When a surface Hf atom (bonded to 6 O, and to Cl of the adsorbate; 1.8 Å below the adsorbate-free surface's top heavy atom) beside intact adsorbed SiMe2Cl2 on hydroxylated (-111) face of monoclinic-phase HfO2 bearing 2.3 terminal and 2.3 bridging OH groups per square nanometer (coverage 0.76 per nm²) is calculated with r2SCAN ΔSCF on r2SCAN+rVV10 geometries (remark: its lab check passed, but had no case like this; partly dissociated, with a bond stretched by over 18%; its calibration, in a metal, may not carry over; at best metastable, as a reacted form is lower; less sure for a transition metal in a compound), the core-level Hf 4f7/2 binding energy (from the vacuum level of the adsorbate-free surface, calibrated to one measured line) is 21.41 eV.